First-principles data

formula & case & theory & remark & activation energy [eV] & barrier for the back reaction of the adsorbed products [eV] \\
\hline
OH-terminated α-cristobalite SiO2(101), 4.9 single SiOH/nm² & reaction O-SiH2(NHtBu)* → O-SiH2(NH2)* + Me2C=CH2 (alkene elimination; following O-H* + SiH2(NHtBu)2 → O-SiH2(NHtBu)* + tBuNH2; the grafted Si is bonded to one O of the surface), 1.63 nm² surface cell & ωB97M-V//r²SCAN+rVV10 & not checked against measurements & 2.16 & 1.59 \\
otherwise H-covered Si(001)-2×1 & reaction Cl* + H* → HCl(g) (recombinative desorption; both atoms leave one Si atom) with both atoms from the first of two neighbouring top atoms that aren't dimerised (SiH-Cl and GeH-H), 2.36 nm² cell & r²SCAN+rVV10 & this method missed its lab check on barriers & 2.68 & 0.60 \\